Ag2ZnSnS2Te2 (Aem2) by LDA → D(E) averaged from about 0.4 eV below to about 0.4 eV above E_F 0.330 states/eV per atom
CoPtNi2Si4 (Fmm2), I4mm ordering, 100% unlike pairs by PBEsol (remark: doubtful: it relaxed to a cell whose proportions differ from the given one's by over 8%) → D(E) averaged from about 0.4 eV below to about 0.4 eV above E_F 0.398 states/eV per atom
Sr4CuAuAs2 (P4/mmm), P4/mmm ordering, 67% unlike pairs by HSE06 (remark: doubtful) → D(E) averaged from about 0.4 eV below to about 0.4 eV above E_F 0.225 states/eV per atom
Fe8Al3 (R-3m), spin polarisation off by LDA → D(E) averaged from about 0.4 eV below to about 0.4 eV above E_F 2.093 states/eV per atom
HfZr2Pt4Ge4 (Immm) by r2SCAN+rVV10 → D(E) averaged from about 0.4 eV below to about 0.4 eV above E_F 0.304 states/eV per atom
SnMo3S2Se6 (P-6m2) by rev-vdW-DF2 → D(E) averaged from about 0.4 eV below to about 0.4 eV above E_F 0.203 states/eV per atom
Mn16SnGe (C2/m) by HSEsol → D(E) averaged from about 0.4 eV below to about 0.4 eV above E_F 0.519 states/eV per atom
Zr2Nb2Cr6CoNi (P2/m), on the lattice of Ta2Nb2Cr6CoNi by PBEsol → D(E) averaged from about 0.4 eV below to about 0.4 eV above E_F 1.209 states/eV per atom
Ag2CdSnSe2Te2 (Ama2) by r2SCAN → D(E) averaged from about 0.4 eV below to about 0.4 eV above E_F 0.340 states/eV per atom, energy per atom referenced to the Fmm2 atomic arrangement 73.73 meV atom⁻¹
W2Re2S5Te3 (P3m1), under biaxial strain of +1% in the (0001) plane by WC → D(E) averaged from about 0.4 eV below to about 0.4 eV above E_F 0.381 states/eV per atom
Sn3SSe3Te2 (P3m1), P3m1 ordering, 25% unlike pairs by LDA → D(E) averaged from about 0.4 eV below to about 0.4 eV above E_F 0.304 states/eV per atom
AuSnSb (P-43m) by LDA (remark: doubtful) → D(E) averaged from about 0.4 eV below to about 0.4 eV above E_F 0.327 states/eV per atom
Mo3ReSe4Te4 (Pm) by SCAN → D(E) averaged from about 0.4 eV below to about 0.4 eV above E_F 0.262 states/eV per atom
Al6Pd5Ni (Immm), fixed Fe6Pd5Ni cell by PBEsol → D(E) averaged from about 0.4 eV below to about 0.4 eV above E_F 0.364 states/eV per atom
Co3PtPd (R3m), AFM stacking of FM (11-20) layers by AM05 → D(E) averaged from about 0.4 eV below to about 0.4 eV above E_F 1.997 states/eV per atom, largest on-site spin moment 1.685 μB
SrPdFeAs2 (F222), +2.4% [001] uniaxial strain, lateral dimensions fixed by LDA → D(E) averaged from about 0.4 eV below to about 0.4 eV above E_F 0.623 states/eV per atom, largest on-site spin moment 2.106 μB
Ca2Ni6Cu3Ag (Imm2), uniaxial [001] strain of +1.5% by PBEsol → D(E) averaged from about 0.4 eV below to about 0.4 eV above E_F 1.010 states/eV per atom, strain energy 1.411 meV atom⁻¹, applied uniaxial stress (σ > 0 for tension) 2.143 GPa
HfW4Si3C8 (P3m1), under biaxial strain of -1.5% in the (0001) plane by HSE06 → D(E) averaged from about 0.4 eV below to about 0.4 eV above E_F 0.290 states/eV per atom
ZrPt4Se8Te2 (P3m1) by r2SCAN+D3(BJ) → D(E) averaged from about 0.4 eV below to about 0.4 eV above E_F 0.246 states/eV per atom, Hill shear modulus 28.50 GPa, modulus of elasticity (Hill average) 70.32 GPa, elastic stiffness coefficient c11 151.1 GPa, elastic stiffness coefficient c12 44.92 GPa, elastic stiffness coefficient c13 25.97 GPa
Ti2RhNiAg2Al2 (F222) by HSE06 → D(E) averaged from about 0.4 eV below to about 0.4 eV above E_F 0.431 states/eV per atom
U2Ni3Al (P63/mmc) by HSE06 → D(E) averaged from about 0.4 eV below to about 0.4 eV above E_F 0.598 states/eV per atom, spin polarisation near the Fermi level 17.82 %, largest on-site spin moment 1.537 μB
TiHf2TaO8 (C222) by PBEsol (remark: not the ground state) → D(E) averaged from about 0.4 eV below to about 0.4 eV above E_F 0.391 states/eV per atom, spin polarisation near the Fermi level 50.30 %, largest on-site spin moment 0.418 μB
NbS2 (P63/mmc) by OFR2 → D(E) averaged from about 0.4 eV below to about 0.4 eV above E_F 0.594 states/eV per atom
BaRhPO6 (P-31c) by PBEsol → D(E) averaged from about 0.4 eV below to about 0.4 eV above E_F 0.619 states/eV per atom
AgGaSnSe4 (Imma) by AM05 (remark: doubtful: the average over energy may be far from the value at the Fermi level itself, and can even change the other way) → D(E) averaged from about 0.4 eV below to about 0.4 eV above E_F 0.268 states/eV per atom
Ta4MoSi3C8 (P3m1) by mBEEF → D(E) averaged from about 0.4 eV below to about 0.4 eV above E_F 0.401 states/eV per atom
Nb6Cr5Ni (Immm), on the lattice of Nb6Mo5Ni by HISS → D(E) averaged from about 0.4 eV below to about 0.4 eV above E_F 0.640 states/eV per atom
Zn6Se5Te (P-3m1) by TASK → D(E) averaged from about 0.4 eV below to about 0.4 eV above E_F 0.113 states/eV per atom
Ca2Au10AlGa (P-4m2) by MVS → D(E) averaged from about 0.4 eV below to about 0.4 eV above E_F 0.333 states/eV per atom
MnPd9Au2 (P4/mmm) by PBEsol+SOC → D(E) averaged from about 0.4 eV below to about 0.4 eV above E_F 1.121 states/eV per atom, largest on-site spin moment 3.831 μB, largest magnitude of the atomic orbital moment μ_L 0.014 μB
TiCoNiAl (P4222) by r2SCAN → D(E) averaged from about 0.4 eV below to about 0.4 eV above E_F 0.744 states/eV per atom
Ta2CrGe3C6 (P3m1), fixed Ta2TiGe3C6 cell by PBEsol+SOC → D(E) averaged from about 0.4 eV below to about 0.4 eV above E_F 0.356 states/eV per atom, largest on-site spin moment 2.001 μB, largest magnitude of the atomic orbital moment μ_L 0.017 μB